Computed values

amorphous SiO2 with 4.1 OH per nm², reaction O-H* + O-Sb(NMe2)2* → (O)2Sb(NMe2)* + HNMe2 (later ligand exchange; following O-H* + Sb(NMe2)3 → O-Sb(NMe2)2* + HNMe2; the grafted Sb is bonded to one O of the surface), 1.45 nm² cell by transition-state theory on rev-vdW-DF2//r2SCAN+rVV10 (remark: r2SCAN+rVV10 missed its lab check on barriers; may be largely strain; one patch of a glass that a learned potential made; the products lie above the transition state) → log10 of the rate constant of crossing the barrier in s⁻¹ (100 °C) 10.7, log10 of the rate constant of crossing the barrier in s⁻¹ (200 °C) 11.0, log10 of the rate constant of crossing the barrier in s⁻¹ (300 °C) 11.2, log10 of the rate constant of crossing the barrier in s⁻¹ (400 °C) 11.4